Calculated properties

We ran B2GP-PLYP-D3(BJ)//ωB97X-D3(BJ) on gaseous Pd(OH)(hfac)⁺ (doublet, cation of: (hexafluoroacetylacetonato)(hydroxo)palladium) and found that its electronic energy difference E(quartet) − E(doublet) is 0.53 eV.